DFT results

Ca2IrPt3Ga4 (space group P-4m2) by DFT (r2SCAN) → bulk modulus 122 GPa
hodgkinsonite (Zn2MnSiO4(OH)2) by r2SCAN+U → bulk modulus 85 GPa
NbW3Te6Se2 (space group Pmm2) by r2SCAN+rVV10 → bulk modulus 43 GPa
Th2Al2C3 (space group Pnnm) by DFT (r2SCAN) → bulk modulus 149 GPa
titanium monoaluminide (TiAl) (space group Cmcm) by DFT (r2SCAN) → bulk modulus 122 GPa [measured: TiAl (γ, P4/mmm): bulk modulus = 110 GPa (298 K)]
In4Sn3O12 (space group P1) by DFT (r2SCAN) → bulk modulus 181 GPa
SrAl2Sb2O7 (space group R32) by DFT (r2SCAN) → bulk modulus 65 GPa
CaZn10Al2 (space group Fmmm) by DFT (r2SCAN) → bulk modulus 81 GPa
B20 RhSn by DFT (r2SCAN) → bulk modulus 160 GPa
2H-niobium disulphide by r2SCAN+rVV10 → bulk modulus 51 GPa [measured: NbS2 (phase not stated): bulk modulus = 57 GPa]
GeAsTe2 (space group Pmmm) by r2SCAN+rVV10 → bulk modulus 61 GPa
DyWO4Cl (space group C2/m) by DFT (r2SCAN) → bulk modulus 80 GPa
Sr2PdZn3 (space group Pmm2) by DFT (r2SCAN) → bulk modulus 44 GPa
ordered Ba0.5Ca0.5As (space group P-62m) by r2SCAN+rVV10 → bulk modulus 44 GPa
ZnInSbF6 (space group P3) by r2SCAN+rVV10 → bulk modulus 20 GPa
Mn2AgAl3 (space group P4/mmm) by DFT (r2SCAN) → bulk modulus 103 GPa
Zr4VZn3 (space group P4/mmm) by DFT (r2SCAN) → bulk modulus 112 GPa
Ti5GaAl2 (space group I4/mmm) by DFT (r2SCAN) → bulk modulus 121 GPa
BeCdGe2As4 (space group I-4) by DFT (r2SCAN) → bulk modulus 68 GPa
Sc3IrGa2Al3 (space group P-62m) by DFT (r2SCAN) → bulk modulus 110 GPa
TaVB (space group Pnma) by DFT (r2SCAN) → bulk modulus 261 GPa
AgZn2MnSe4 (space group I-42m) by DFT (r2SCAN) → bulk modulus 58 GPa
LaY2Pt4 (space group Immm) by DFT (r2SCAN) → bulk modulus 114 GPa
AlTi2VO6 (space group P1) by r2SCAN+U → bulk modulus 215 GPa
yttrium orthoscandate (YScO3) (space group P6_3/mmc) by DFT (r2SCAN) → bulk modulus 165 GPa
Ag2SnSe3 (space group Fdd2) by r2SCAN+rVV10 → bulk modulus 40 GPa
Mg2ZrS4 (space group Cmcm) by DFT (r2SCAN) → bulk modulus 80 GPa
Y3AsTe2 (space group Immm) by r2SCAN+rVV10 → bulk modulus 71 GPa
TiSnO4 (space group I-4m2) by DFT (r2SCAN) → bulk modulus 187 GPa
Sr2CaAuN (space group P4/mmm) by r2SCAN+rVV10 → bulk modulus 51 GPa
Ga7BN8 (space group Cm) by DFT (r2SCAN) → bulk modulus 209 GPa
MnFe2Co (space group I4/mmm) by DFT (r2SCAN) → bulk modulus 151 GPa